DFT-PBEsol gives ZnSi2O5 (C2/c) an electron band mass of 0.40 mₑ.
DFT (r2SCAN) predicts that CdS (R3m) (at 4.5 GPa) has an electron band mass of 0.16 mₑ. In experiments on CdS (phase not stated) at ambient pressure, the electron mass is 0.21 m_e (weighted average over directions).
DFT (r2SCAN) gives AgGa3AsPSe2 (P2) (P2 order) an electron band mass of 0.09 mₑ.
DFT (r2SCAN) predicts that ordered In0.125Ga0.375Al0.5N (P3m1) (+1.5% uniaxial strain along [0001]) has an electron band mass of 0.32 mₑ.
rSCAN gives Na2MgC2O6 (R-3) an electron band mass of 1.22 mₑ.
r²SCAN+D3(BJ) gives GeSSe (Ima2) an electron band mass of 0.58 mₑ.
WC gives KAg2PCl6 (R3) an electron band mass of 1.41 mₑ.
rVV10 predicts that SiH3F (P2_1/c) has an electron band mass of 0.80 mₑ.